Simulation summary

[r2SCAN+SOC] IrRh4Al5 (P4/mmm), neutral Al-on-Ir antisite, 40-atom cell: N(E) within ~0.4 eV of E_F = 0.322 states/eV per atom
[rVV10] ordered ZrSe0.5Te0.75S0.75 (Cm): average volume per atom = 28 Å³ per atom
[LDA] CuAlTe2, neutral Te vacancy (site 1 of 2) in a sheet, 36-atom cell: ionization energy = 4.8 eV
[HISS+SOC] hexagonal Si2W: calculated maximum gap around the Fermi energy = 0.491 eV, calculated E_LUMO − E_HOMO = 0.491 eV [experiment: Si2W (hexagonal, P6222): band gap 0.4 eV (film, from temperature dependence of resistivity, resistivity versus temperature)]